We ran PBE on magnetite (Fe3O4) (No. 227) (+2.4% strain along [111], no Poisson relaxation) (remark: not the ground state) and found that its magnetic moment is 1.97 μB/atom. When unstrained Fe3O4 (magnetite, Fd-3m) is measured, the saturation moment per atom is 0.583 μB (saturation moment per formula unit).